Computed values

formula	symmetry	theory	remark	energy relative to the composition-weighted average of ScGeSbTe₄ and ScSnSbTe₄ in their I4̄m2 forms [meV per atom]
Sc2SnGeSb2Te8	C222	PBEsol	doubtful: the cell and its end members may not have kept one structure	-2.220